Simulation summary

compound	functional	result
Pm-3m TiRe(100) on Fm-3m PbPo(100)	r²SCAN+rVV10	closest atomic contact across the interface 2.75 angstrom; interface dipole potential step ΔV 0.914 eV
YRh2(110)/CdTe(110)	r²SCAN+rVV10	closest atomic contact across the interface 2.61 angstrom; interface dipole potential step ΔV -0.238 eV
Ir(100)/TaIr3(100), fit 3	r²SCAN+rVV10	work of interfacial separation 8.08 J/m^2; closest atomic contact across the interface 2.73 angstrom; work function difference (film minus the substrate) 0.600 eV
Fd-3m Si(110) on P2/c GdTaO4(001)	r²SCAN+rVV10	work of interfacial separation 1.20 J/m^2; closest atomic contact across the interface 1.71 angstrom; interface dipole potential step ΔV 0.907 eV